Computed values

α-cristobalite SiO2(101) with 2.4 OSiMe3 and 2.4 OH per nm², surface Si atom (bonded to O and 2 C, and to O of the adsorbate; 1.3 Å below the adsorbate-free surface's top heavy atom) beside reacted N2O (turned into CH3N2O (with CH3 from the slab, on Si)), coverage 0.61 per nm²; r²SCAN on r²SCAN+rVV10 geometries (remark: one of several forms of this termination; other products may be lower); Bader charge of Si (ground state) 2.99 e; Bader charge of Si (with the core hole, counting its charge) 2.53 e